DFT results

DFT-r2SCAN run on Al3Co5 (001) surface (space group Cmmm), Co2Al2 termination above Co3Al finished: work function φ = 4.75 eV
DFT-r2SCAN run on GaIn3Rh4 (100) surface (space group P4/mmm), half a layer of Rh termination above In3Ga finished: work function φ = 3.98 eV
DFT-r2SCAN run on Ca5Ga2N4 (010) surface (space group Cmce), half a layer of N termination above half a layer of Ca, half a layer of Ca, half a layer of N and Ca finished: work function φ = 2.76 eV
DFT-r2SCAN run on OZr3 (11-26) surface (space group R32), O termination above 3 Zr finished: work function φ = 3.58 eV
DFT-r2SCAN run on B2Fe5Si (101) surface (space group I4/mcm), B termination above Fe finished: work function φ = 4.76 eV
DFT-r2SCAN run on GaPPt5 (100) surface (space group P4/mmm), half a layer of Pt2Ga termination above Pt3P finished: work function φ = 4.93 eV
DFT-r2SCAN run on Cu6Zn3Sn3Se4S8 (space group Cm), (20-1) surface, ending in Zn3Sn3S6 over Cu6Se4S2 finished: work function φ = 5.32 eV
DFT-r2SCAN run on In5La3 (001) surface (space group Cmcm), LaIn3 termination above In finished: work function φ = 3.59 eV